Computed values

crystal & case & method & remark & result \\
\hline
amorphous In-Ga-Zn oxide (In:Ga:Zn = 4:1:1) & O atom (bonded to 2 In, 1 Ga and 1 Zn at 1.89 to 2.23 Å), defect-free, quenched sample 7 & DFT (r2SCAN) & such values missed their lab check; a learned potential made the glass & electric quadrupole coupling constant C_Q of the O-17 nucleus -1.84 MHz; electric field gradient asymmetry parameter 0.24 \\
Be/Ti co-doped zinc-blende AlN (4.17% Be and 4.17% Ti, as fractions of cation sites) & unstressed, disorder represented by a single Al$_{44}$Be$_{2}$Ti$_{2}$N$_{48}$ quasirandom cell & HSE06 on r2SCAN+rVV10 geometries & this method missed its lab check & computed bandgap energy (counting any defect levels) 3.76 eV \\
V_Ge near the SiO$_{2}$/Ge(001) interface & d = 4.9 Å into Ge from interface 1, 4 bonded Ge neighbours & DFT (r2SCAN) & one site in one model; one charge is only metastable; not converged with the cell's size; the same calculation in HSE06 missed its lab check & ε(+1/0) − E$_{VBM}$, Ge -0.56 eV; ε(0/-1) − E$_{VBM}$, Ge -0.09 eV; ε(-2/-3) − E$_{VBM}$, Ge 0.55 eV \\
polar orthorhombic (Pca21) HfO2 with Eu on 18.8% of the cation sites and compensating vacancies on 4.69% of the O sites & stress-free, one quasi-random Hf26Eu6O61 cell, single domain, axis 1 the long one and 3 along the polarization as counted from fluorite & DFT (LDA) & not checked against measurements; the polar phase is strongly distorted; a more distorted form of the stress-free polar phase is lower & elastic modulus C11 351 GPa; elastic modulus C22 378 GPa; elastic modulus C33 365 GPa; elastic modulus C23 132 GPa; elastic modulus C13 120 GPa; elastic modulus C12 147 GPa \\